1. Sb at the Σ5 (001) twist boundary in face-centred cubic Cu, substituting for Cu 1.1 Å from the boundary plane, one solute atom per 0.64 nm²: DFT-r2SCAN (remark: this method missed its lab check) segregation energy relative to a substitutional site in bulk Cu (negative = favorable segregation) -0.57 eV